Simulation summary

| Formula | Space group | Theory | Result |
|---|---|---|---|
| orthorhombic BiAu17Al18S36 | Amm2, no. 38 | B3LYP | D_calc 5.85 g/cm^3; energy relative to the most stable decomposition products 67 meV per atom |
| orthorhombic Rb2PtSe2 | Immm, no. 71 | r2SCAN+rVV10 | D_calc 6.06 g/cm^3; energy relative to the most stable decomposition products -93 meV per atom; cohesive energy of the solid 3.69 eV/atom |